Calculated properties

4H-SiC:S (P63mc, [S] = 1.3×10²¹ cm⁻³, 2.78% of C sites), periodic array of neutral dopants, site beside 4 Si (hexagonal), at the undoped r2SCAN lattice, site symmetry m by r²SCAN (remark: not checked against measurements; another form is close in energy, and other methods may prefer it) → mean nearest-neighbor distance of S 2.231 Å, shortest nearest-neighbor distance of S 2.158 Å, longest nearest-neighbor distance of S 2.442 Å, displacement of S from the lattice site 0.08 Å, mean nearest-neighbor distance of the replaced atom in the undoped host 1.886 Å, mean linear lattice strain if the cell were freed 0.495 %